Computed values

monoclinic palladium diselenide
functional: r²SCAN with spin–orbit coupling
remark: The undoped crystal's own electrons and holes change the coefficient by 10 μV/K or more up to 10¹⁹ per cm³ at 300 K, up to 10²⁰ at 600 K and up to 10²¹ at 900 K, and the second set's often at heavier doping and lower temperature too. Those values, of which some even have their sign reversed, hang on the gap, and on giving electrons and holes the same relaxation time. r2SCAN usually makes a gap too narrow. HSE06 gives these bands a gap of 0.71 eV
Seebeck coefficient S of the undoped material at room temperature: -174 μV K⁻¹
Seebeck coefficient S of the undoped material at 600 K: -93 μV K⁻¹
Seebeck coefficient S of the undoped material at 900 K: -69 μV K⁻¹

AgGaSnTe$_4$ [I$\bar{4}$]
functional: HSE06 with spin–orbit coupling
thermoelectric power of the undoped crystal parallel to the a axis at 600 K: 148 μV K⁻¹
thermoelectric power of the undoped crystal parallel to the a axis at 900 K: 57 μV K⁻¹
undoped c-axis Seebeck coefficient at 600 K: -244 μV K⁻¹
undoped c-axis Seebeck coefficient at 900 K: -131 μV K⁻¹

Ag$_5$F$_2$O$_4$P [Amm2]
functional: r²SCAN with spin–orbit coupling
remark: The undoped crystal's own electrons and holes change the coefficient by 10 μV/K or more up to 10¹⁸ per cm³ at 300 K, up to 10¹⁹ at 600 K and up to 10²⁰ at 900 K, and the second set's often at heavier doping and lower temperature too. Those values, of which some even have their sign reversed, hang on the gap, and on giving electrons and holes the same relaxation time. r2SCAN usually makes a gap too narrow. HSE06 gives these bands a gap of 1.47 eV
thermoelectric power of the undoped crystal parallel to the a axis at room temperature: -186 μV K⁻¹
thermoelectric power of the undoped crystal parallel to the a axis at 600 K: -82 μV K⁻¹
thermoelectric power of the undoped crystal parallel to the a axis at 900 K: -63 μV K⁻¹
S$_b$ (undoped, 300 K): -611 μV K⁻¹
S$_b$ (undoped, 600 K): -332 μV K⁻¹
S$_b$ (undoped, 900 K): -248 μV K⁻¹

AsNdPd [P6$_3$/mmc]
functional: r²SCAN with spin–orbit coupling
remark: The undoped crystal's own electrons and holes change the coefficient by 10 μV/K or more up to 10²⁰ per cm³ at 300 K, up to 10²¹ at 600 K and up to 10²¹ at 900 K, and the second set's often at heavier doping and lower temperature too. Those values, of which some even have their sign reversed, hang on the overlap, and on giving electrons and holes the same relaxation time. r2SCAN can close a real gap. In the DFT code and without spin-orbit coupling, HSE06 gives these bands no gap
thermoelectric power of the undoped crystal parallel to the a axis at room temperature: -1 μV K⁻¹
thermoelectric power of the undoped crystal parallel to the a axis at 600 K: 0 μV K⁻¹
thermoelectric power of the undoped crystal parallel to the a axis at 900 K: 3 μV K⁻¹
undoped c-axis Seebeck coefficient at room temperature: -46 μV K⁻¹
undoped c-axis Seebeck coefficient at 600 K: -86 μV K⁻¹
undoped c-axis Seebeck coefficient at 900 K: -112 μV K⁻¹

BaS3 [P21212]
functional: r²SCAN with spin–orbit coupling
remark: The undoped crystal's own electrons and holes change the coefficient by 10 μV/K or more up to 10¹⁸ per cm³ at 900 K, and the second set's often at heavier doping and lower temperature too. Those values hang on the gap, and on giving electrons and holes the same relaxation time. r2SCAN usually makes a gap too narrow. HSE06 gives these bands a gap of 1.98 eV
Seebeck coefficient S of the undoped material at 900 K: -566 μV K⁻¹

AsAuS [Pca2$_1$]
functional: r²SCAN with spin–orbit coupling
remark: The undoped crystal's own electrons and holes change the coefficient by 10 μV/K or more up to 10¹⁸ per cm³ at 600 K and up to 10¹⁹ at 900 K, and the second set's often at heavier doping and lower temperature too. Those values hang on the gap, and on giving electrons and holes the same relaxation time. r2SCAN usually makes a gap too narrow. HSE06 gives these bands a gap of 0.84 eV
Seebeck coefficient S of the undoped material at room temperature: -116 μV K⁻¹
Seebeck coefficient S of the undoped material at 600 K: -31 μV K⁻¹
Seebeck coefficient S of the undoped material at 900 K: -1 μV K⁻¹

tetragonal ZrOS [P4/nmm]
functional: r²SCAN with spin–orbit coupling
Seebeck coefficient S of the undoped material at 600 K: -214 μV K⁻¹
Seebeck coefficient S of the undoped material at 900 K: -156 μV K⁻¹

AlCuOSe [P4/nmm]
functional: r²SCAN with spin–orbit coupling
remark: The undoped crystal's own electrons and holes change the coefficient by 10 μV/K or more up to 10²¹ per cm³ at 300 K, up to 10²¹ at 600 K and up to 10²¹ at 900 K, and the second set's often at heavier doping and lower temperature too. Those values hang on the overlap, and on giving electrons and holes the same relaxation time. r2SCAN can close a real gap. HSE06 gives these bands no gap
thermoelectric power of the undoped crystal parallel to the a axis at room temperature: 40 μV K⁻¹
thermoelectric power of the undoped crystal parallel to the a axis at 600 K: 50 μV K⁻¹
thermoelectric power of the undoped crystal parallel to the a axis at 900 K: 49 μV K⁻¹
undoped c-axis Seebeck coefficient at room temperature: 25 μV K⁻¹
undoped c-axis Seebeck coefficient at 600 K: 38 μV K⁻¹
undoped c-axis Seebeck coefficient at 900 K: 37 μV K⁻¹